DFT results

We ran r²SCAN on Au_{i} diffusion in cubic magnesium oxide MgO (space group Fm-3m) (path: the lowest for long-range travel, charge -1) (remark: a rival form or path lies close; not checked against measurements) and found that its migration volume ΔVm = ∂Em/∂P is 1.3 Å³, its minimum ∂Em/∂ε_biax over orientations, (001) plane, tensile strain positive is -308 meV/%, its dE_m/dε for in-plane biaxial strain, (001) plane (ε > 0 in tension, max. over orientations) is 156 meV/%, its minimum strain derivative of the migration barrier over orientations, uniaxial stress along [110] (tensile strain positive) is -189 meV/% and its maximum strain derivative of the migration barrier over orientations, uniaxial stress along [110] (tensile strain positive) is 79 meV/%.